Calculated properties

LDA run on wurtzite GaN alloyed with Lu at 16.7% of the cation sites, cell and ions relaxed to zero stress, single Ga₄₀Lu₈N₄₈ SQS cell (remark: not checked against measurements) finished: thickness-mode electromechanical coupling coefficient kt² = 4.9 %
r²SCAN+rVV10 run on Zn-Ti co-doped wurtzite GaN with 16.7% Zn and 16.7% Ti on the cation sites, (0001) film, -2% biaxial strain, one Ga₃₂Zn₈Ti₈N₄₈ SQS (remark: not checked against measurements) finished: thickness-mode electromechanical coupling coefficient kt² = 0.8 %
HSE run on Mg-W co-doped wurtzite AlN with 25% Mg and 8.33% W on the cation sites, cell and ions relaxed to zero stress, single Al₃₂Mg₁₂W₄N₄₈ SQS cell (remark: the same calculation in r2SCAN+rVV10 missed its lab check) finished: thickness-mode electromechanical coupling coefficient kt² = 11.1 %
HSE run on wurtzite GaN doped with 33.3% Sc on the cation sites, with the dopants aligned in continuous columns along the c axis, relaxed lattice, Ga₃₂Sc₁₆N₄₈ simulation cell (remark: not checked against measurements) finished: thickness-mode electromechanical coupling coefficient kt² = 7.7 %
LDA run on wurtzite AlN alloyed with Gd at 41.7% of the cation sites, cell and ions relaxed to zero stress, single Al₂₈Gd₂₀N₄₈ SQS cell (remark: the same calculation in r2SCAN+rVV10 missed its lab check) finished: thickness-mode electromechanical coupling coefficient kt² = 13.7 %
r²SCAN+rVV10 run on wurtzite-type GaN containing 2.08 at.% substitutional arsenic on an anion basis, relaxed lattice, Ga₄₈N₄₇As simulation cell (remark: not checked against measurements) finished: thickness-mode electromechanical coupling coefficient kt² = 1.5 %
r²SCAN run on Li-Al co-doped wurtzite ZnO with 8.33% Li and 8.33% Al on the cation sites, cell and ions relaxed to zero stress, single Zn₄₀Li₄Al₄O₄₈ SQS cell (remark: not checked against measurements) finished: thickness-mode electromechanical coupling coefficient kt² = 7.7 %
r²SCAN run on wurtzite Al0.75Sc0.25N with Ga on 8.33% of the cation sites, stress-free, one quasi-random Al32Sc12Ga4N48 cell (remark: the same calculation in r2SCAN+rVV10 missed its lab check) finished: thickness-mode electromechanical coupling coefficient kt² = 13.3 %
GGA-PBEsol run on Ca-Si co-doped wurtzite GaN with 8.33% Ca and 8.33% Si on the cation sites, cell and ions relaxed to zero stress, single Ga₄₀Ca₄Si₄N₄₈ SQS cell (remark: not checked against measurements) finished: thickness-mode electromechanical coupling coefficient kt² = 1.8 %
LDA run on wurtzite AlN with Hf on 6.25% of the cation sites and compensating vacancies on 2.08% of the cation sites, (0001) film at +1% biaxial strain, one quasi-random Al44Hf3N48 cell (remark: the same calculation in r2SCAN+rVV10 missed its lab check) finished: thickness-mode electromechanical coupling coefficient kt² = 14.7 %
LDA run on Li-P co-doped wurtzite GaN with 12.5% Li and 12.5% P on the cation sites, cell and ions relaxed to zero stress, single Ga₃₆Li₆P₆N₄₈ SQS cell (remark: not checked against measurements) finished: thickness-mode electromechanical coupling coefficient kt² = 0.5 %
GGA-PBEsol run on Ca-Si co-doped wurtzite Al₀.₆₇Sc₀.₃₃N with 4.17% Ca and 4.17% Si on the cation sites, cell and ions relaxed to zero stress, single Al₂₈Sc₁₆Si₂Ca₂N₄₈ SQS cell (remark: the same calculation in r2SCAN+rVV10 missed its lab check) finished: thickness-mode electromechanical coupling coefficient kt² = 21.3 %
GGA-PBEsol run on wurtzite AlN alloyed with Er at 41.7% of the cation sites, cell and ions relaxed to zero stress, single Al₂₈Er₂₀N₄₈ SQS cell (remark: the same calculation in r2SCAN+rVV10 missed its lab check) finished: thickness-mode electromechanical coupling coefficient kt² = 19.0 %
HSE run on wurtzite GaN with Zr on 6.25% of the cation sites and compensating vacancies on 2.08% of the cation sites, stress-free, one quasi-random Ga44Zr3N48 cell (remark: not checked against measurements) finished: thickness-mode electromechanical coupling coefficient kt² = 2.3 %
r²SCAN run on wurtzite Al₀.₆₇Sc₀.₃₃N alloyed with Ga at 8.33% of the cation sites, (0001) film, -3% biaxial strain, one Al₂₈Sc₁₆Ga₄N₄₈ SQS (remark: the same calculation in r2SCAN+rVV10 missed its lab check) finished: thickness-mode electromechanical coupling coefficient kt² = 5.7 %
r²SCAN+rVV10 run on wurtzite-type AlN containing Zr at 6.25% of cation sites and charge-balancing cation vacancies at 2.08% of cation sites, (0001) film, 0% biaxial strain, one Al₄₄Zr₃N₄₈ SQS (remark: this method missed its lab check) finished: thickness-mode electromechanical coupling coefficient kt² = 11.7 %